DFT results

At the r2SCAN meta-GGA level, BiNiO4 (space group I4_1md) shows a cell volume per atom of 12 A^3/atom. At the r2SCAN meta-GGA level, a (001)-oriented ScTiNiSi2 surface (space group C2/m) (no spin) shows a specific surface energy of 1.6 J m-2. According to HSE06 hybrid DFT, CdSiSb2 (space group I-42d) has a theoretical direct band gap of 0.84 eV. According to r2SCAN meta-GGA, a (111)-oriented Mg14Rh6IrCu21 surface (space group P1) has an E_ad (intact CH4, r2SCAN) of -0.08 eV.